Calculated properties

crystal  space group  system  method  remark  step dipole moment per period (positive if it lowers the work function) [D]
Co  P63/mmc  step along [-12-10] on the (10-10) surface, unreconstructed, terrace ending in a close pair of planes, one layer high, from the vicinal (30-31) surface with terraces 11.9 Å wide, second lowest-energy edge termination in PBEsol, whose least coordinated atom is Co with 6 neighbours  r2SCAN+rVV10 on rescaled PBEsol geometries  such dipoles came out smaller than the few measured ones  0.237
titanium mononitride  Fm-3m, #225  triangular-microfaceted close-packed step (B step) between Ti-terminated (111) terraces, (553) vicinal, 11.2 Å terraces, step height 1 layer, no reconstruction, 2nd-lowest-energy edge termination (PBEsol, midpoint μ), min. CN = 2 at Ti, N deficit 0.33 atoms/period vs bulk + terraces  r2SCAN+rVV10 on rescaled PBEsol geometries  run without spin, though a magnetic state lies lower; such dipoles came out smaller than the few measured ones  0.558
platinum  Fm-3m, #225  type-B ledge (close-packed, with a triangular microfacet as its riser) on the (111)-oriented surface, obtained from the unreconstructed stepped (331) surface with single-layer steps and 5.6 Å terraces  RPBE on rescaled PBEsol geometries  such dipoles came out smaller than the few measured ones  0.161
cobalt disilicide  -  non-close-packed step running along [11-2] on the (111) surface, fluorite structure, unreconstructed, full Si-Co-Si trilayer termination, stoichiometric single-layer step on vicinal (597), terrace width 13.2 Å, second most stable edge in PBEsol at midpoint chemical potentials, lowest-coordinated edge atom 5-fold Si  RPBE on rescaled PBEsol geometries  such dipoles came out smaller than the few measured ones  0.464